First-principles data

Calculations on polar o-ZrO2 with 6.25% of the cations replaced by Ge ((001) film at 0% biaxial strain, one quasi-random Zr30Ge2O64 cell) with r²SCAN+rVV10 yield a mean Bader charge of Ge of 2.52 e, a mean Bader charge of Zr of 2.69 e and a mean Bader charge of O of -1.34 e.
Calculations on polar o-Hf0.5Zr0.5O2 with 6.25% of the cations replaced by Ge ((111) film at -2% biaxial strain, one quasi-random Hf15Zr15Ge2O64 cell) with r²SCAN+rVV10 yield a mean Bader charge of Ge of 2.53 e, a mean Bader charge of Hf of 2.72 e, a mean Bader charge of Zr of 2.69 e and a mean Bader charge of O of -1.35 e.